RPBE//rev-vdW-DF2 gives the reaction HF* → F* + H* on Mo/Si-terminated tetragonal MoSi2(110) a forward activation barrier from the adsorbed reactant of 0.46 eV and a transition-state energy relative to the gas-phase reactant of 0.37 eV.